DFT results

BaPtSn₄ (Cmcm); DFT-r2SCAN; N_5d(E_F) of Ba in states/(eV·Ba atom) 0.32; N_5d(E_F) of Pt in states/(eV·Pt atom) 0.25; N_5s(E_F) of Sn in states/(eV·Sn atom) 0.087; N_5p(E_F) of Sn in states/(eV·Sn atom) 0.43
LaY₄Al₂ (R-3m); DFT-r2SCAN; N_5d(E_F) of La in states/(eV·La atom) 1.02; N_4f(E_F) of La in states/(eV·La atom) 0.069; N_4d(E_F) of Y in states/(eV·Y atom) 0.84; N_3p(E_F) of Al in states/(eV·Al atom) 0.28
ScInO (R-3m); DFT-r2SCAN; N_3d(E_F) of Sc in states/(eV·Sc atom) 0.53; N_5s(E_F) of In in states/(eV·In atom) 0.10; N_5p(E_F) of In in states/(eV·In atom) 0.57; N_2p(E_F) of O in states/(eV·O atom) 0.031
Ag₂AuBi (P4/mmm); DFT-r2SCAN; N_4d(E_F) of Ag in states/(eV·Ag atom) 0.046; N_5d(E_F) of Au in states/(eV·Au atom) 0.071; N_6s(E_F) of Bi in states/(eV·Bi atom) 0.027; N_6p(E_F) of Bi in states/(eV·Bi atom) 0.56